DFT results

the reaction SiHCl3* → SiCl3* + H* on Si-terminated HfSi(210) (axes b < c < a); optB88-vdW//rev-vdW-DF2 (remark: not checked against measurements); ΔE_r (each adsorbed species calculated separately): -0.41 eV
the reaction CH3C(N)NC* → CH3CN* + CN* on Ir(111); rev-vdW-DF2 (remark: not checked against measurements); ΔE_r (each adsorbed species calculated separately): 0.51 eV
dissociation step *CCHCHCCHC → *CHCCHCHC + *C on the (111) facet of Rh; rev-vdW-DF2 (remark: not checked against measurements); ΔE_r (each adsorbed species calculated separately): 0.24 eV
pristine Ru(0001), reaction Ru(acac)2(CO)2 → Ru(acac)(CO)2* + acac* (Ru(acac)2(CO)2 = bis(acetylacetonato)dicarbonylruthenium), 1.57 nm² cell; RPBE//r2SCAN+rVV10 (remark: not checked against measurements); reaction energy to the adsorbed products relative to the separated reactants (annealed surface): -0.01 eV
CH3CH2OH + Br → CH3CH2O + HBr reaction with all species adsorbed on Mo(110); optB88-vdW//rev-vdW-DF2 (remark: not checked against measurements); ΔE_r (each adsorbed species calculated separately): 0.93 eV
reaction Al(CH3CH(CH2)CH3)(CH3)* → Al(CH3CH(CH2)CH3)* + CH3* on Al-terminated γ-TiAl(110); rev-vdW-DF2 (remark: this method puts whole depositions too far uphill); ΔE_r (each adsorbed species calculated separately): -0.04 eV
amorphous HfO2 with 6.7 OH/nm², reaction [C4H9S]* + Hf(NEtMe)4 → NEtMe* + [C4H9S]Hf(NEtMe)3 (Hf(NEtMe)4 = tetrakis(ethylmethylamido)hafnium) at a full inhibitor layer of butanethiol (bound by BuSH + OH* → C4H9S* + H2O; 3.3 per nm²), less one molecule per cell,, 1.19 nm² cell; optB88-vdW//r2SCAN+rVV10 (remark: not checked against measurements; one patch of a glass that a learned potential made); reaction energy before product desorption, relative to the separated reactants: -0.03 eV
methylated a-SiO2 slab modeling SiOCH, bearing 2.8 Si-CH3 groups and 1.4 OH groups per nm², reaction O-H* + Ru(acac)2(CO)2 → O-Ru(acac)(CO)2* + Hacac (Ru(acac)2(CO)2 = bis(acetylacetonato)dicarbonylruthenium) at a full inhibitor layer of bis(dimethylamino)dimethylsilane (bound by SiMe2(NMe2)2 + H* → SiC4H12N* + C2H7N; 0.7 per nm²), 1.45 nm² cell; rev-vdW-DF2//r2SCAN+rVV10 (remark: not checked against measurements; one patch of a glass that a learned potential made; the slab may have a lower form); reaction energy before product desorption, relative to the separated reactants: 0.41 eV; reaction energy between isolated reactants and isolated products: 1.50 eV
amorphous MoO3 with 4.1 × 10¹⁴ OH/cm² (model of Mo native oxide), reaction MoCp2H2 → MoH(C5H5)2* + H* (MoCp2H2 = bis(cyclopentadienyl)dihydridomolybdenum), 1.46 nm² cell; optB88-vdW//r2SCAN+rVV10 (remark: not checked against measurements; one patch of a glass that a learned potential made); reaction energy before product desorption, relative to the separated reactants: -1.03 eV
elementary step Ta(NH3)I5* → Ta(NH3)I4* + I* on the N-terminated (10-11) surface of ε-phase TaN; RPBE//rev-vdW-DF2 (remark: this method puts whole depositions too far uphill); ΔE_r (each adsorbed species calculated separately): -2.99 eV
CH3N* → CH3* + N* on Al/Ir-terminated IrAl(110); optB88-vdW//rev-vdW-DF2 (remark: not checked against measurements); ΔE_r (each adsorbed species calculated separately): 0.58 eV
dissociation of Al(N(CH3)2)(CH3O)* into Al(CH3O)* and N(CH3)2* on Al-terminated Al3Ta(110); optB88-vdW//rev-vdW-DF2 (remark: this method puts whole depositions too far uphill); ΔE_r (each adsorbed species calculated separately): 0.47 eV
elementary step SiH2CH2CHCH2* → CH2CHCH2* + SiH2* on CoSi2(110) with mixed Co/Si termination; r2SCAN+rVV10//rev-vdW-DF2 (remark: not checked against measurements); ΔE_r (each adsorbed species calculated separately): 0.25 eV
the reaction RhCl(CO)2* + AlH3* → AlH3Cl* + Rh(CO)2* on Al/Rh-terminated RhAl(110); RPBE//rev-vdW-DF2 (remark: this method puts whole depositions too far uphill); ΔE_r (each adsorbed species calculated separately): -1.08 eV
dissociation of adsorbed HCOO into adsorbed CO2 and H on W(110); RPBE//rev-vdW-DF2 (remark: not checked against measurements); ΔE_r (each adsorbed species calculated separately): -0.30 eV
amorphous Si-O-C network in which 9% of the atoms are C and none are H (model stoichiometry Si42C10O64), reaction Si-C + HF → Si-F + H-C of one molecule with one Si-C bond, at one 1.89 Å bond picked as typical, with the attacked Si bonded to 2 O and 2 C, and the leaving C to 4 Si at angles of 84°, 103° and 112° to the bond; r2SCAN on r2SCAN+rVV10 geometries (remark: the same calculation in r2SCAN+rVV10 missed its lab check on reaction energies; the glass is a bond-switching model); energy change on reaction, starting from the free gas and the gas-free glass (negative when favoured): -0.31 eV
the reaction CH3CH2CH2C* → CH3CH2CHC* + H* on Co/Si-terminated CoSi(100); RPBE//rev-vdW-DF2 (remark: not checked against measurements); ΔE_r (each adsorbed species calculated separately): 0.26 eV
the reaction CH* → C* + H* on Si-terminated IrSi(011) (axes b < a < c); RPBE//rev-vdW-DF2 (remark: not checked against measurements); ΔE_r (each adsorbed species calculated separately): 0.65 eV
a-Si2N2O (1.7 NH2 nm⁻², 3.4 OH nm⁻², 3.4 NH nm⁻²), etch step (*NH)2(*O)SiF + HF(g) + NH3(g) → (*NH)(*O)SiF2 + *NH2 + NH3(g) (HF breaking the Si-N back bond, with NH3 as the proton's relay), at the Si that starts bonded to F at 1.59, O at 1.64, N at 1.69 and N at 1.71 Å, whose 1.71 Å bond breaks, 1.18 nm² cell; RPBE//r2SCAN+rVV10 (remark: not checked against measurements; its edge-sharing tetrahedra may be unusually reactive; one patch of a glass that a learned potential made; one site of one small amorphous model; the surface is metastable, as it has a lower form); ΔE_rxn with reactants and products at infinite separation: -0.73 eV; energy of reaction from infinitely separated reactants to surface-bound products prior to desorption: -0.83 eV; desorption energy of the gas-phase product: 0.09 eV
the reaction Ti(N(CH3)2)3* → Ti(N(CH3)2)2* + N(CH3)2* on Si-terminated C54-TiSi2(111); RPBE//rev-vdW-DF2 (remark: this method puts whole depositions too far uphill); ΔE_r (each adsorbed species calculated separately): -0.34 eV
Si(111) with every top Si atom bearing a single H, etch step (*Si)2SiBr2 + Br2(g) → (*Si)SiBr3 + *SiBr (Br2 breaking the Si-Si back bond; once the site has reacted with 1 HBr), 1.15 nm² cell; RPBE//r2SCAN+rVV10 (remark: not checked against measurements; a ligand bridges two atoms, which the equation doesn't show; other bonds change too); ΔE from the separated reactants to the product: 0.78 eV
bare Cu(111), reaction SiMe2(C2H4CF3)(NMe2) → C7H15F3NSi* + H* (by C-H scission; SiMe2(C2H4CF3)(NMe2) = (dimethylamino)dimethyl(3,3,3-trifluoropropyl)silane), 0.88 nm² cell; RPBE//r2SCAN+rVV10 (remark: not checked against measurements); reaction energy before product desorption, relative to the separated reactants: 1.52 eV
amorphous Si3N4 surface with 4.3 F/nm² and 4.3 NH/nm², etch step (*N)2SiF2 + CHF3(g) → (*N)SiF3 + *N(CHF2) (CHF3 breaking the Si-N back bond; once the site has reacted with 1 HF), at the Si that starts bonded to F at 1.58, F at 1.58, N at 1.72 and N at 1.74 Å, whose 1.72 Å bond breaks, 1.16 nm² cell; rev-vdW-DF2//r2SCAN+rVV10 (remark: not checked against measurements; its edge-sharing tetrahedra may be unusually reactive; one patch of a glass that a learned potential made; one site of one small amorphous model; the surface is metastable, as it has a lower form); reaction energy ΔE_r (product relative to isolated reactants): -0.62 eV
MoOBr3* → MoOBr2* + Br* on the Si-terminated (10-11) surface of hexagonal MoSi2; RPBE//rev-vdW-DF2 (remark: this method puts whole depositions too far uphill; the surface itself rearranges); ΔE_r (each adsorbed species calculated separately): -0.88 eV
dissociation of adsorbed O2 into 2 O adatoms on the Si-terminated NbSi2(10-12) surface; optB88-vdW//rev-vdW-DF2 (remark: not checked against measurements; the surface itself rearranges); ΔE_r (each adsorbed species calculated separately): -5.29 eV
a-Hf2Si2O5N2, reaction Si-O + H2O → Si-OH + H-O of one molecule with one Si-O bond, at one 1.7 Å bond picked as typical, with the attacked Si bonded to 3 O and 1 N, and the leaving O to 2 Si and 1 Hf at angles of 121° and 127° to the bond; r2SCAN+rVV10 (remark: this method missed its lab check on reaction energies; a learned potential made the glass; other bonds change too; the search is unsure in glasses with a metal); energy change on reaction, starting from the free gas and the gas-free glass (negative when favoured): 0.53 eV
amorphous Al2O3 with 7.2 OH per nm², reaction Mo(CO)6 → Mo(CO)5* + CO at a full inhibitor layer of aniline (bound by aniline + OH* → C6H6N* + H2O; 4.5 per nm²), less one molecule per cell,, 1.11 nm² cell; optB88-vdW//r2SCAN+rVV10 (remark: not checked against measurements; one patch of a glass that a learned potential made; the slab has a lower form); reaction energy before product desorption, relative to the separated reactants: 1.69 eV; reaction energy between isolated reactants and isolated products: 1.89 eV
pristine Co(0001), reaction CoCp2 → C10H9Co* + H* (by C-H scission; CoCp2 = bis(cyclopentadienyl)cobalt) at a full inhibitor layer of aniline (bound by aniline → C6H6N* + ½ H2; 2.0 per nm²), less one molecule per cell,, 1.47 nm² cell; rev-vdW-DF2//r2SCAN+rVV10 (remark: not checked against measurements; its electronic state is in doubt); reaction energy before product desorption, relative to the separated reactants: -1.57 eV
bare TiN(100), reaction SiMe3(NHSiMe3) → hmds* + H* (by N-H scission, with the H going to the surface's N; SiMe3(NHSiMe3) = hexamethyldisilazane), 1.16 nm² cell; RPBE//r2SCAN+rVV10 (remark: not checked against measurements); reaction energy before product desorption, relative to the separated reactants: 2.01 eV
the reaction Mo(NH)Br3* → Mo(NH)Br2* + Br* on Mo/N-terminated β-Mo2N(001); rev-vdW-DF2 (remark: this method puts whole depositions too far uphill; the program warned about an electronic state); ΔE_r (each adsorbed species calculated separately): -0.03 eV
the reaction Al(C2H5)3Cl* + ScCp2* → Sc(C2H5)Cp2* + Al(C2H5)2Cl* on Al/Sc-terminated Al3Sc(111); optB88-vdW//rev-vdW-DF2 (remark: this method puts whole depositions too far uphill); ΔE_r (each adsorbed species calculated separately): -0.23 eV
cleavage of adsorbed cyclo[CH(SiH2)CHCHCHCH] into adsorbed cyclopentadienyl and adsorbed SiH2 on the Si-terminated TaSi2(10-12) surface; rev-vdW-DF2 (remark: not checked against measurements); ΔE_r (each adsorbed species calculated separately): 0.40 eV